Compound; Space group; Case; Method; Remark; Result
orthorhombic ScNi2Pt9CuZn3; Pmmm; (1 0 1) surface, slab: large; RPBE; -; adsorption energy of OH by RPBE -0.45 eV
triclinic Ti28Au12Si2C21; P-1; (0 0 1) surface; RPBE; -; "adsorption energy of OH by RPBE -0.60 eV; adsorption energy of CH3 by RPBE 0.36 eV; adsorption energy of OH less that of CH3 by RPBE -0.96 eV"
tetragonal Sc3Ag2Zn2; I4/mmm; (1 1 0) surface; RPBE; -; adsorption energy of OH by RPBE -2.13 eV
ilmenite NaBiO3; R-3; (0001) surface, slab: large; RPBE; relaxed again to a volume 10% larger than its try's; adsorption energy of OH by RPBE 2.44 eV
monoclinic Ni2PtRhO8; P2/m; (1 0 -1) surface, slab: large; RPBE; -; "adsorption energy of OH by RPBE 1.55 eV; adsorption energy of OOH by RPBE 4.42 eV; adsorption energy of OH less that of OOH by RPBE -2.86 eV"
Ni8PdPt3Ir4O32; P2; (210) surface; RPBE; -; adsorption energy of OH by RPBE 0.59 eV
orthorhombic ZnMoTeO6; P21212; (0 0 1) surface, slab: large; RPBE; -; adsorption energy of OH by RPBE 2.32 eV
monoclinic KNiCr4S8; C2/m; (2 0 -1) surface; RPBE; -; adsorption energy of OH by RPBE 0.23 eV
potarite (PdHg); P4/mmm; (110) surface; RPBE; -; adsorption energy of OH by RPBE 1.00 eV
trigonal TaMo5HTe8; P31; (10-11) surface, slab: large; RPBE; -; adsorption energy of OH by RPBE -0.73 eV
tetragonal KNi10Ge5; P4/m; (0 0 1) surface; RPBE; -; "adsorption energy of OH by RPBE -0.57 eV; adsorption energy of H2O by RPBE -0.56 eV; adsorption energy of OH less that of H2O by RPBE -0.01 eV"
tetragonal TaMnGa4Al2; P-4m2; (1 1 2) surface, slab: large; RPBE; -; adsorption energy of OH by RPBE -0.71 eV